Sr2PdAuN (P4/mmm) by r2SCAN meta-GGA → mean interband ε2 from 800 to 2500 nm 11
Hf$_{2}$NbRu$_{3}$ (P4/mmm) by r2SCAN meta-GGA → mean interband ε2 from 800 to 2500 nm 37
BaLa$_{2}$Pt$_{9}$ (R$\bar{3}$m) by r2SCAN meta-GGA → mean interband ε2 from 800 to 2500 nm 39
Ru$_{2}$Rh$_{2}$Pt (P$\bar{3}$m1) by r2SCAN meta-GGA → mean interband ε2 from 800 to 2500 nm 95
MoRhPt$_{2}$ (I$\bar{4}$m2) by r2SCAN meta-GGA → mean interband ε2 from 800 to 2500 nm 54
niobium arsenide (NbAs) (Pnma) by r2SCAN meta-GGA → mean interband ε2 from 800 to 2500 nm 26
Y$_{2}$RuGaC (P4/mmm) by r2SCAN meta-GGA → mean interband ε2 from 800 to 2500 nm 21
BaPdSn$_{2}$ (R$\bar{3}$m) by r2SCAN meta-GGA → mean interband ε2 from 800 to 2500 nm 14
La$_{2}$SbTe (R$\bar{3}$m) by r2SCAN+rVV10 → mean interband ε2 from 800 to 2500 nm 0.40
Sc$_{4}$BSe$_{3}$ (Cmmm) by r2SCAN meta-GGA → mean interband ε2 from 800 to 2500 nm 7.1
TaFeP (Pnma) by r2SCAN meta-GGA → mean interband ε2 from 800 to 2500 nm 30
Sc$_{4}$Ru$_{2}$CuAl (R$\bar{3}$m) by r2SCAN meta-GGA → mean interband ε2 from 800 to 2500 nm 30
InTaSe2 (P-6m2) by r2SCAN meta-GGA → mean interband ε2 from 800 to 2500 nm 24
Sc$_{5}$Pd$_{2}$Ga$_{5}$ (Immm) by r2SCAN meta-GGA → mean interband ε2 from 800 to 2500 nm 32
BiSn$_{5}$Se$_{6}$ (C2/m) by r2SCAN+rVV10 → mean interband ε2 from 800 to 2500 nm 25
Pd$_{4}$Cu$_{5}$Ge (P$\bar{1}$) by r2SCAN meta-GGA → mean interband ε2 from 800 to 2500 nm 39
Zr$_{3}$Ni$_{2}$AuZn$_{3}$ (P$\bar{6}$2m) by r2SCAN meta-GGA → mean interband ε2 from 800 to 2500 nm 31
Pr$_{2}$Ni$_{3}$Ge$_{5}$ (Ibam) by r2SCAN meta-GGA → mean interband ε2 from 800 to 2500 nm 40
Ba$_{2}$InBi$_{2}$ (P4/mbm) by r2SCAN+rVV10 → mean interband ε2 from 800 to 2500 nm 16
Ti$_{5}$Ni$_{4}$P$_{4}$ (I4/m) by r2SCAN meta-GGA → mean interband ε2 from 800 to 2500 nm 36
YRh$_{2}$Zn$_{2}$ (P4/mbm) by r2SCAN meta-GGA → mean interband ε2 from 800 to 2500 nm 26
Ti$_{2}$GeC MAX phase by r2SCAN meta-GGA → mean interband ε2 from 800 to 2500 nm 24
NiAuZn (Cm) by r2SCAN meta-GGA → mean interband ε2 from 800 to 2500 nm 43
HfZr$_{2}$Rh$_{2}$PdAl$_{3}$ (Amm2) by r2SCAN meta-GGA → mean interband ε2 from 800 to 2500 nm 27